Crystal  Space group  System  Functional  Remark  E_f [eV atom⁻¹]
Na4AlGa3O8  P1  -  DFT (PBEsol)  -  -2.11
In2AgAu3Sn3  P3m1  -  r2SCAN meta-GGA  -  -0.16
Mg5Pd4Pt  P4/mmm, No. 123  -  HSE06 hybrid DFT  doubtful: it includes the strain energy of another functional's geometry  -0.90
Pt4CoCu5  C2/m, No. 12  -  DFT-LDA  doubtful: it includes the strain energy of another functional's geometry  -0.03
CaRuPtSi2  I-4m2  -  DFT-LDA  -  -0.91
MgGa2Se2S2  C2, No. 5  -  DFT-LDA  -  -0.93
Rb3BiAs6Se12  P-3, No. 147  -  r2SCAN meta-GGA  -  -0.52
Ta2Co9Ni  P4/mmm, No. 123  -  HSE06 hybrid DFT  -  -0.06
Ni2V2Se3S3  Pm, No. 6  -  DFT (PBEsol)  -  -0.65
Sr2YO3  P-3m1, No. 164  P3m1 configuration, 17% heteroatomic pairs  HSE06 hybrid DFT  doubtful: it includes the strain energy of another functional's geometry  -2.76
CsNbCl6  F-43m, No. 216  -  r2SCAN meta-GGA  -  -1.78
HfNbMoS6  R3  -  DFT-LDA  not the ground state; doubtful: it includes the strain energy of another functional's geometry  -1.14
KCu3S2  R-3m, No. 166  -  r2SCAN meta-GGA  -  -0.41
LaYO2Te  I4mm, No. 107  -  r2SCAN meta-GGA  -  -3.27
VNi7  P-6m2  -  mBEEF  doubtful: it includes the strain energy of another functional's geometry  -0.05
MnPt3Pd  Imm2, No. 44  -  HSE06 hybrid DFT  not the ground state; doubtful  -0.40
Ti2IrSi2  P4/mbm, No. 127  -  DFT (PBEsol)  -  -0.97
RbCuInF6  P-31c, No. 163  -  SevenNet-0 (machine-learned potential)  -  -2.25
C10H8Br2Cl2N2Pt  P-1, No. 2  -  r²SCAN+D3(BJ)  -  -0.15
Ba2Ag2HfS5  C2/m, No. 12  -  HSE06 hybrid DFT  -  -1.52
SrSiCl6  Fm-3m, No. 225  -  DFT-LDA  -  -1.69
SnGe4  R-3m, No. 166  -  r²SCAN+rVV10  doubtful: it includes the strain energy of another functional's geometry  0.08
LiGdSn  P6_3mc, No. 186  -  PBE+U  -  -0.65
C12H4I4Se2S4  P-1, No. 2  -  rVV10  doubtful: the cell isn't fully relaxed  0.16